HSE06 on r2SCAN geometries predicts that a Zn atom (bonded to 4 O; 3.93 Å from the defect) at interstitial H (charge +1; as a hydroxyl; nearest metals Ga at 2.3 Å, Zn at 2.6 Å, Zn at 2.6 Å, Ga at 3.0 Å and Zn at 3.3 Å) in a-Ga-Zn-O (cation ratio Ga:Zn = 2:1) (remark: such values missed their lab check; a learned potential made the glass) has a quadrupole coupling C_Q of ⁶⁷Zn of 24.6 MHz. DD-r2SCAN gives the O self-interstitial in C-type Y₂O₃ (net magnetization 0 μB (q = +2), 1 μB (q = +1)) (remark: such values missed their lab check) a vertical emission energy if radiative (electron capture at charge +2) of 1.19 eV.